Computed values

DFT-r2SCAN gives Zr$_6$O (P-31m) a K$_0$ of 116 GPa.

DFT-r2SCAN predicts that filled skutterudite SnCo$_4$Sb$_{12}$ has a K$_0$ of 91 GPa.

DFT-r2SCAN gives Eu$_3$B$_2$O$_6$ (C2/c) a K$_0$ of 87 GPa.

r²SCAN+rVV10 predicts that TiS (Pmmn) has a K$_0$ of 138 GPa.

DFT-r2SCAN gives W$_6$Ti$_4$O$_{25}$ (Cmcm) a K$_0$ of 89 GPa.

r²SCAN+rVV10 gives TiTlK$_3$O$_2$F$_4$ (Cm) a K$_0$ of 48 GPa.

r²SCAN+rVV10 predicts that Mo$_2$CrSc$_2$O$_{12}$ (Fmm2) has a K$_0$ of 32 GPa.

r²SCAN+rVV10 predicts that GaPtSe (P2$_1$3) has a K$_0$ of 126 GPa.

DFT-r2SCAN predicts that W$_2$SeS$_3$ (P6$_3$/mmc) has a K$_0$ of 41 GPa.

DFT-r2SCAN gives Ta$_7$Zr$_9$N$_{24}$ (R3) a K$_0$ of 248 GPa.

DFT-r2SCAN gives Al$_{12}$Nb (R-3) a K$_0$ of 100 GPa.

DFT-r2SCAN predicts that Ir$_3$OsY$_2$ (R-3m) has a K$_0$ of 215 GPa.

DFT-r2SCAN predicts that CuGe$_{12}$Si$_{16}$P$_3$ (P1) has a K$_0$ of 86 GPa.

DFT-r2SCAN predicts that AlCoFeB (F-43m) has a K$_0$ of 251 GPa.

DFT-r2SCAN predicts that InTa$_2$C (P6$_3$/mmc) has a K$_0$ of 188 GPa.

r²SCAN+rVV10 predicts that Ga$_3$AsSe$_3$ (Cm) has a K$_0$ of 47 GPa.

DFT-r2SCAN predicts that Sn$_2$GaNi$_{20}$B$_6$ (Fm-3m) has a K$_0$ of 232 GPa.

r²SCAN+rVV10 predicts that SnLi$_4$ (P2$_1$3) has a K$_0$ of 26 GPa.

DFT-r2SCAN gives Si4Te5Se3 (P21/c) a K$_0$ of 8 GPa.

r²SCAN+rVV10 gives TaRaO$_3$ (Pm-3m) a K$_0$ of 197 GPa.

DFT-r2SCAN predicts that Co$_4$Zr$_3$Si$_4$ (Immm) has a K$_0$ of 176 GPa.

DFT-r2SCAN gives Mg$_3$Ca$_3$Te$_2$O$_{12}$ (Ia-3d) a K$_0$ of 110 GPa.

DFT-r2SCAN gives AlCuCa (Imma) a K$_0$ of 67 GPa.

DFT-r2SCAN predicts that YHf2Re6 (I41/amd) has a K$_0$ of 252 GPa.

DFT-r2SCAN gives V$_5$Ta$_5$Rb$_6$O$_{28}$ (Cm) a K$_0$ of 85 GPa.

DFT-r2SCAN predicts that NdMnGe (P4/nmm) has a K$_0$ of 76 GPa.

DFT (LDA) gives Hf$_{12}$Ba$_5$N$_{18}$ (P-31m) a K$_0$ of 178 GPa.

r²SCAN+rVV10 gives HfS$_3$ (P2$_1$/m) a K$_0$ of 45 GPa.

DFT-r2SCAN predicts that TaPaRb$_2$O$_6$ (Fm-3m) has a K$_0$ of 170 GPa.

DFT-r2SCAN gives Pt$_2$MgTe$_2$ (R-3m) a K$_0$ of 95 GPa.

DFT-r2SCAN predicts that Li2Sr2ScGaN4 (P21) has a K$_0$ of 90 GPa.

r²SCAN+rVV10 gives Zn$_3$HgS$_4$ (P6$_3$mc) a K$_0$ of 75 GPa.